Compound; Space group; Case; Functional; Remark; Surface energy γ [J/m²]
(1 0 0)-oriented tetragonal DyIrSi3 surface; I4mm, tetragonal; -; r²SCAN; -; 1.33
(0001)-oriented hexagonal LaPdAs surface; P6_3/mmc, hexagonal; -; r2SCAN+rVV10; -; 1.54
(3 1 1)-oriented rocksalt ScC surface; -; -; r2SCAN+rVV10; -; 0.96
(1 0 5)-oriented tetragonal Os2AlB2 surface; I4/mmm, tetragonal; -; PBE; -; 2.66
(1 0 0)-oriented orthorhombic LaSi2P2N7 surface; Pmn2_1, orthorhombic; -; r²SCAN; -; 2.01
(0001)-oriented trigonal Ba2Y4Rh11 surface; P-3m1, trigonal; -; PBE; -; 0.13
(0 0 1)-oriented tetragonal BaOs2P2 surface; I4/mmm, tetragonal; differently terminated; PBE; -; 0.88
BaSn3; Pm-3m; (211) surface; PBE; perhaps lowered by a distortion; 0.28